First-principles data

the gas-phase reaction HCOOH → H2O + CO was studied in transition-state theory on CCSD(T)//PBE0-D3(BJ) with Lindemann falloff (remark: the same calculation in ωB97M-V missed its lab check on main-group rates), where its log10 of the rate constant in s⁻¹ (300 °C, in 100 Pa of N2) equals -13.1. Within transition-state theory on r2SCAN+rVV10, the reaction Si-N + H2S → Si-SH + H-N of one molecule with one Si-N bond in amorphous Si3N4 (at one 1.82 Å bond picked for a low transition state, with the attacked Si bonded to 4 N, and the leaving N to 3 Si at angles of 90° and 134° to the bond) (remark: not checked against measurements; a learned potential made the glass; other bonds change too; may be several orders of magnitude too high; the highest of 2 saddles; the molecule is no longer intact at the start; no tunnelling or back reaction) is found to have a log10 of the rate constant in s⁻¹ (once the molecule is beside the bond, 25 °C) of 7.0. Within transition-state theory on r2SCAN+rVV10, the reaction Si-O + H2O → Si-OH + H-O of one molecule with one Si-O bond in amorphous SiOₓ with x = 1.5 (modelled as Si44O66) (at one 1.63 Å bond picked for a low product, with the attacked Si bonded to 4 O, and the leaving O to 2 Si at an angle of 153° to the bond) (remark: not checked against measurements; the glass is a bond-switching model; may be several orders of magnitude too high; no tunnelling or back reaction) is found to have a log10 of the rate constant in s⁻¹ (once the molecule is beside the bond, 25 °C) of -11.4 and a log10 of the rate per bond in s⁻¹ (in equilibrium with the gas at 1 bar, 25 °C) of -11.4. The reaction Si-CH3 + H2O → Si-OH + CH4 of one molecule with one Si-CH3 bond in hydrogenated amorphous silicon carbonitride (SiCN:H) with 39% H (modelled as Si36N22C28H54) (at one 1.85 Å bond picked for a low product, with the attacked Si bonded to 2 N and 2 C, and the leaving C to 3 H and 1 Si at angles of 108°, 110° and 114° to the bond) was studied in transition-state theory on r2SCAN+rVV10 (remark: not checked against measurements; the glass is a bond-switching model; may be several orders of magnitude too high; no tunnelling or back reaction), where its log10 of the rate constant in s⁻¹ (once the molecule is beside the bond, 25 °C) equals -36.7 and its log10 of the rate per bond in s⁻¹ (in equilibrium with the gas at 1 bar, 25 °C) equals -37.1. Within RPBE + harmonic transition-state theory on rescaled rev-vdW-DF2 geometries and vibrations, O penetration into NiSi(111) (Ni/Si termination) (axes b < a < c, the most weakly bound atom of an adsorbed layer of 10.4 O atoms/nm² (8 per cell), with the others left on the surface, from its most stable site on the surface to that up to 2.15 Å deep) (remark: not checked against measurements; the layer reconstructs the surface, and other reconstructions may be lower; the saddle leads to a state with another adatom moved) is found to have a log10 of the rate constant in s⁻¹ (200 °C) of 0.2, a log10 of the rate constant in s⁻¹ (300 °C) of 2.4 and a log10 of the rate constant in s⁻¹ (400 °C) of 4.0. inward diffusion of C at the Ta(110) surface (1.6 C atoms/nm², from its most stable site on the surface to that up to 2.15 Å deep) was studied in r2SCAN+rVV10 + harmonic transition-state theory on rescaled rev-vdW-DF2 geometries and vibrations, where its log10 of the rate constant in s⁻¹ (200 °C) equals -1.6, its log10 of the rate constant in s⁻¹ (300 °C) equals 1.0 and its log10 of the rate constant in s⁻¹ (400 °C) equals 2.8. Within transition-state theory on r2SCAN+rVV10, the reaction Zr-O + H2O → Zr-OH + H-O of one molecule with one Zr-O bond in Zr2Al2O7 in the amorphous state (at one 2.06 Å bond picked as typical, with the attacked Zr bonded to 8 O, and the leaving O to 3 Zr at angles of 111° and 121° to the bond) (remark: not checked against measurements; a learned potential made the glass; other bonds change too; may be several orders of magnitude too high; the search is unsure in glasses with a metal; the highest of 2 saddles; includes the molecule's move from another atom, where it may react more easily; rough, as the saddle's unstable mode wasn't resolved; the attacked bond doesn't fully break; a higher saddle may lie on the way; no tunnelling or back reaction) is found to have a log10 of the rate constant in s⁻¹ (once the molecule is beside the bond, 25 °C) of -7.4. carbon outdiffusion at the tungsten (110) surface (1.8 C atoms/nm², from its most stable site 2.15 to 4.3 Å deep to that up to 2.15 Å deep) was studied in rev-vdW-DF2 + harmonic transition-state theory, where its log10 of the rate constant in s⁻¹ (200 °C) equals -5.1, its log10 of the rate constant in s⁻¹ (300 °C) equals -1.9 and its log10 of the rate constant in s⁻¹ (400 °C) equals 0.3. outdiffusion of boron at the RuAl(100) surface with Al termination (1.4 B atoms/nm², from its most stable site up to 2.15 Å deep to that on the surface) was studied in rev-vdW-DF2 + harmonic transition-state theory (remark: not checked against measurements; metastable, as a structure with a displaced host atom lies lower), where its log10 of the rate constant in s⁻¹ (200 °C) equals 2.7, its log10 of the rate constant in s⁻¹ (300 °C) equals 4.5 and its log10 of the rate constant in s⁻¹ (400 °C) equals 5.8. Within RPBE + harmonic transition-state theory on rescaled rev-vdW-DF2 geometries and vibrations, O out-diffusion at the Al/Ni-terminated NiAl(110) surface (the most weakly bound atom of an adsorbed layer of 10.0 O atoms/nm² (7 per cell), with the others left on the surface, from its most stable site 2.15 to 4.3 Å deep to that up to 2.15 Å deep) (remark: not checked against measurements) is found to have a log10 of the rate constant in s⁻¹ (200 °C) of 7.4, a log10 of the rate constant in s⁻¹ (300 °C) of 8.4 and a log10 of the rate constant in s⁻¹ (400 °C) of 9.1. the gas-phase reaction AlH2F → AlH + HF was studied in transition-state theory on CCSD(T)//PBE0-D3(BJ) with Lindemann falloff (remark: the same calculation in ωB97M-V missed its lab check on main-group rates), where its log10 of the rate constant in s⁻¹ (300 °C, in 100 Pa of N2) equals -19.0. Within BEEF-vdW + harmonic transition-state theory on rescaled rev-vdW-DF2 geometries and vibrations, hydrogen outdiffusion at the molybdenum (110) surface (the most weakly bound atom of an adsorbed layer of 14.3 H atoms/nm² (8 per cell), with the others left on the surface, from its most stable site up to 2.15 Å deep to that on the surface, no tunneling) (remark: not checked against measurements; rough, as the saddle is mainly a motion of other atoms; the saddle leads to a state with another adatom moved) is found to have a log10 of the rate constant in s⁻¹ (200 °C) of 12.7, a log10 of the rate constant in s⁻¹ (300 °C) of 12.8 and a log10 of the rate constant in s⁻¹ (400 °C) of 12.9.